r2SCAN+U shifted to the HSE06 gap gives Ba<sub>2</sub>CaYCo<sub>8</sub>O<sub>14</sub> (space group #1) a theoretical onset above band gap of 0.11 eV, an onset of direct absorption at 10 per μm of 3.21 eV, a direct absorption at 589 nm of 0.94 per μm and an efficiency of an ideal solar cell 0.5 μm thick by direct absorption of 18.5 %.

r2SCAN+rVV10 shifted to the HSE06 gap gives Rb<sub>2</sub>PbU<sub>3</sub>S<sub>8</sub> (space group #160) a theoretical onset above band gap of 0.14 eV, an onset of direct absorption at 10 per μm of 2.34 eV, a direct absorption at 589 nm of 0.00 per μm and an efficiency of an ideal solar cell 0.5 μm thick by direct absorption of 15.6 %.